a free-standing (111) film of 5 cation layers cut from monoclinic (P21/c) HfO2, with 6 H2O taken up on each face per 49 Å² cell by one-shot HSE06 on r2SCAN+rVV10 orbitals and geometries (remark: not checked against measurements; some molecules are loosely bound and turn easily; sensitive to the arrangement of H; the k-mesh can miss a band edge) => ionization energy averaged over both surfaces 6.76 eV, electron affinity E_vac − EC (avg. of both sides) 0.82 eV, theoretical bandgap (counting any surface states) 5.94 eV
a free-standing (011) film of 8 cation layers cut from monoclinic (P21/c) ZrO2, bare by r2SCAN+rVV10 (remark: the same calculation in HSE06 missed its lab check; the k-mesh can miss a band edge) => IP (bulk VBM, average of both sides) 6.29 eV
unsupported 8-cation-layer (011) slab cleaved from ferroelectric o-Hf0.5Zr0.5O2 (Pca21), c-axis polarization, alternating hafnium and zirconium planes, uptake of 1 NH2⁻ per 37 Å² on the positive face and as many H⁺ on the negative face by one-shot HSE06 on r2SCAN+rVV10 orbitals and geometries (remark: not checked against measurements; sensitive to the arrangement of H; the k-mesh can miss a band edge) => ionization potential E_vac − E_VBM at the positively polarized surface 6.47 eV, ionisation energy I of the surface with negative bound charge 5.54 eV, electron affinity (EA) on the face with positive polarisation charge 2.30 eV, electron affinity E_vac − EC on the side with negative bound polarization charge 1.37 eV, theoretical bandgap (counting any surface states) 4.17 eV
(100) slab in vacuum with 4 cation layers cleaved from bulk α-PbO2-type GeO2 (space group Pbcn), indexing cell: 4.3 × 5.3 × 4.8 Å, adsorbates: none by r2SCAN+rVV10 (remark: not checked against measurements; the k-mesh can miss a band edge) => ionization energy averaged over both surfaces 8.79 eV, electron affinity E_vac − EC (avg. of both sides) 6.32 eV, theoretical bandgap (counting any surface states) 2.46 eV
isolated slab with 6 metal-atom layers built from bulk P42/nmc Hf0.5Zr0.5O2 in the (101) orientation, indexed on a 3.6 × 3.6 × 5.2 Å cell, Hf and Zr in alternate planes, bare, doped with 1 Ti for Hf per 45 Å² cell, dopants in the second cation layer by r2SCAN+rVV10 (remark: not checked against measurements; the k-mesh can miss a band edge) => E_vac − E_VBM at the surface closest to the dopants 7.16 eV, IP (far surface) 7.11 eV, dopant-side electron affinity 3.78 eV, surface electron affinity on the side of the slab furthest from the dopant atoms 3.72 eV, theoretical bandgap (counting any surface states) 3.39 eV
a free-standing (10-10) film of 6 cation layers cut from wurtzite (P63mc) ZnO, 2×1 cell, with 2 NH3 taken up on each face per 34 Å² cell by one-shot HSE06 on r2SCAN+rVV10 orbitals and geometries (remark: this method missed its lab check; sensitive to the arrangement of H; the k-mesh can miss a band edge) => IP (bulk VBM, average of both sides) 5.59 eV